| Compound | Space group | System | Functional | Result |
|---|---|---|---|---|
| ScLuSb2 | R-3m | spin-orbit: if heavy | the bands' velocities (r2SCAN, with PBEsol's spin-orbit correction) | r2SCAN plasma energy including any spin-orbit correction 2.45 eV |
| Ti2PbBaO6 | Amm2 | - | r2SCANh | electronic dielectric constant 5.50; minimum optical phonon frequency at q = 0 35 1/cm; highest optical phonon frequency for q → 0 including the nonanalytic term 742 1/cm |